Simulation summary

Task: estimate the r2SCAN result for the S–Mg complex (S_As–Mg_Ga) in cubic gallium monoarsenide (charge 0, C3v symmetry, local vibrational mode: the 2nd highest of 2, 2-fold degenerate).
Answer: fraction of the mode's kinetic energy localized on the defect's Mg atom 0.74, proportion of the vibrational mode's kinetic energy carried by an As neighbour 2.54 Å away from the Mg of the defect (greatest share of 3 such neighbours) 0.08, KE(As)/KE(mode) for As at 2.54 Å from defect Mg (2nd highest ratio of 3 such atoms) 0.08 and fractional contribution to the mode's kinetic energy from the 3rd largest contributor of 3 arsenic atoms 2.54 Å from the defect's magnesium 0.08

Q: What does r2SCAN give for a vacancy of N next to interstitial H in wurtzite AlN [P63mc] (charge -2, Cs symmetry, local vibrational mode: the highest of 3)?
A: The fraction of the mode's kinetic energy localized on the defect's H atom is 0.98 and the polar angle θ of the displacement relative to c (defect H) is 90 deg.

Task: estimate the r2SCAN result for the Sn–C complex (Sn_Ge–C_Ge) in diamond-cubic germanium [Fd-3m] (at the measured lattice, charge 0, C3v symmetry, local vibrational mode: the highest of 2, 2-fold degenerate).
Answer: fraction of the mode's kinetic energy localized on the defect's C atom 0.94 and fractional contribution to the mode kinetic energy from a Ge neighbour 2.09 Å away from the C of the defect 0.02

Q: What does r2SCAN give for C on O's site next to Ga on Zr's site in monoclinic ZrO2 [P21/c] (charge +1, at a 3-fold site of O, C1 symmetry, local vibrational mode: the highest of 2) (remark: the structure may be metastable in r2SCAN)?
A: The fraction of the mode's kinetic energy localized on the defect's C atom is 0.68, the fraction of the mode's kinetic energy on an O atom 1.43 Å from the defect's C (larger fraction of 2 such atoms) is 0.16 and the mode kinetic energy fraction on O at 1.43 Å from the defect C atom (lower value of 2 such neighbors) is 0.13.

Task: estimate the r2SCAN result for O on Se's site next to a vacancy of W in 2H-WSe2 [P63/mmc] (2H polytype, at the measured lattice, charge -3, Cs symmetry, local vibrational mode: the 2nd highest of 4, an asymmetric W-O-W stretch).
Answer: fraction of the mode's kinetic energy localized on the defect's O atom 0.96 and polar angle θ of the displacement relative to c (defect O) 89 deg

Q: What does r2SCAN give for the H–F complex (H_i–F_i) in alpha-calcium difluoride (charge 0, C3v symmetry, local vibrational mode: the 4th highest of 4, mostly of atoms other than the defect's H and F) (remark: may lie within the host's longitudinal optical band)?
A: The fractional contribution to the mode kinetic energy from a Ca neighbour 2.44 Å away from the H of the defect is 0.03 and the fraction of the mode's kinetic energy localized on the defect's F atom is 0.03.

Task: estimate the r2SCAN result for the H–C complex (H_i–C_As) in cubic aluminium arsenide (charge 0, C3v symmetry, local vibrational mode: the 7th highest of 9, in a phonon gap).
Answer: normalised kinetic energy distribution (KED) weight of the As atom contributing 3rd most to the mode out of 3 nearby 0.07

Task: estimate the r2SCAN result for Al on Zn's site next to a vacancy of Zn in ZnTe [F-43m] (charge -1, Cs symmetry, local vibrational mode: the 2nd highest of 3).
Answer: fraction of the mode's kinetic energy localized on the defect's Al atom 0.88, fractional contribution to the mode kinetic energy from a Te neighbour 2.66 Å away from the Al of the defect 0.05, mode KE fraction on one Te at 2.67 Å from defect Al (higher of 2 values) 0.02, fraction of the mode's kinetic energy on a Te atom 2.67 Å from the defect's Al atom (smaller fraction of 2 such atoms) 0.02 and angle of the mode eigenvector to a ⟨100⟩ axis at the defect's aluminum atom 22 deg

Task: estimate the r2SCAN result for the F–Sn complex (F_i–Sn_Ge) in zinc-blende Si0.5Ge0.5 (an ordered alloy, charge +1, C1 but nearly Cs symmetry, local vibrational mode: the highest of 5 found about its light atoms, mainly a stretch of Si-F) (remark: the defect has a further local mode, which wasn't calculated).
Answer: fraction of the mode's kinetic energy localized on the defect's F atom 0.67, fractional contribution to the mode kinetic energy from a Si neighbour 1.68 Å away from the F of the defect 0.33 and angle of the mode eigenvector to a ⟨111⟩ axis at the defect's fluorine atom 10 deg

Task: estimate the r2SCAN result for the Si–Al complex (Si_La–Al_La) in A-type lanthanum sesquioxide (charge -1, C1 symmetry, local vibrational mode: the 6th highest of 7, mainly a stretch of O-Al) (remark: the structure may be metastable in r2SCAN).
Answer: fraction of the mode's kinetic energy localized on the defect's Al atom 0.32, fraction of the mode's kinetic energy on one O atom 1.82 Å from the defect Al atom 0.29, fraction of the mode's kinetic energy on one O atom 1.80 Å from the defect Al atom 0.11, fraction of the mode's kinetic energy on one O atom 1.79 Å from the defect Al atom 0.05, squared amplitude of the normalized mass-weighted eigenvector on an O atom close to the defect 0.03 and fraction of the mode's kinetic energy on one O atom 1.77 Å from the defect Al atom 0.03

Q: What does r2SCAN give for the Si–N complex (Si_Zn–N_O) in wurtzite zinc monoxide [P6_3mc] (charge +1, Cs symmetry, local vibrational mode: the 7th highest of 10, in a phonon gap)?
A: The fraction of the mode's kinetic energy on an O atom 1.69 Å from the defect's Si (larger fraction of 2 such atoms) is 0.40, the mode kinetic energy fraction on O at 1.69 Å from the defect Si atom (lower value of 2 such neighbors) is 0.28, the fraction of the mode's kinetic energy localized on the defect's N atom is 0.07, the fraction of the mode's kinetic energy localized on the defect's Si atom is 0.05 and the fractional contribution to the mode kinetic energy from a Zn neighbour 1.98 Å away from the N of the defect is 0.02.

Q: What does r2SCAN give for the Y–P complex (Y_Ge–P_Ge) in alpha-quartz germanium(IV) oxide [P3_121] (charge 0, C1 symmetry, local vibrational mode: the 9th highest of 9, in a phonon gap)?
A: The normalised kinetic energy distribution (KED) weight of the Ge atom contributing less to the mode out of 2 nearby is 0.07.

Q: What does r2SCAN give for C on O's site next to Y on Hf's site in HfZrO4 [Pc] (polar orthorhombic phase, Hf and Zr in alternate (001) planes, charge -1, at a 4-fold site of O, C1 symmetry, local vibrational mode: the only one, an asymmetric Zr-C-Hf stretch)?
A: The fraction of the mode's kinetic energy localized on the defect's C atom is 0.82.

Task: estimate the r2SCAN result for the H–Zr complex (H_i–Zr_Hf) in polar orthorhombic hafnium(IV) oxide [Pca2_1] (charge -1, C1 symmetry, local vibrational mode: the highest of 3).
Answer: fraction of the mode's kinetic energy localized on the defect's H atom 0.98

Task: estimate the r2SCAN result for the F–P complex (F_i–P_N) in α-gallium mononitride (charge -1, Cs symmetry, local vibrational mode: the 7th highest of 9, in a phonon gap) (remark: the structure may be metastable in r2SCAN).
Answer: fraction of the mode's kinetic energy localized on the defect's F atom 0.63, fraction of the mode's kinetic energy on one N atom 2.33 Å from the defect F atom 0.07, fraction of the mode's kinetic energy on one N atom 2.34 Å from the defect F atom 0.06, fraction of the mode's kinetic energy on one N atom 2.40 Å from the defect F atom 0.03 and polar angle θ of the displacement relative to c (defect F) 88 deg

Q: What does r2SCAN give for the H–Ta complex (H_i–Ta_Mo) in 2H-moly disulfide [P6_3/mmc] (2H polytype, at the measured lattice, charge 0, C2v symmetry, local vibrational mode: the highest of 4)?
A: The fraction of the mode's kinetic energy localized on the defect's H atom is 0.99 and the polar angle θ of the displacement relative to c (defect H) is 90 deg.

Task: estimate the r2SCAN result for the C–Mg complex (C_i–Mg_Si) in 4H-carborundum (4H polytype, charge +1, Cs symmetry, local vibrational mode: the 2nd highest of 8) (remark: may lie within the host's longitudinal optical band).
Answer: fractional contribution to the mode kinetic energy from a C neighbour 1.89 Å away from the Mg of the defect 0.54, fractional contribution to the mode kinetic energy from one C neighbor 1.52 Å from the defect's C 0.09, fraction of the mode's kinetic energy localized on the defect's C atom 0.08, fraction of the mode's kinetic energy localized on the defect's Mg atom 0.08 and fractional contribution to the mode kinetic energy from a Si neighbour 2.32 Å away from the Mg of the defect 0.02

Q: What does r2SCAN give for the H–H complex (H_i–H_i) in CuAu-I ordered In0.5Ga0.5As [P-4m2] (In and Ga in alternate (001) planes (the real alloy is mostly random), charge 0, Cs symmetry, local vibrational mode: the 3rd highest of 4, mainly a rattling of the whole H2 molecule)?
A: The mode kinetic energy fraction on the second of the defect's two H atoms is 0.51, the fraction of the mode's kinetic energy on one of the two H atoms of the defect is 0.48 and the tilt of the oscillation direction away from the c-axis for the other H atom of the defect complex is 82 deg.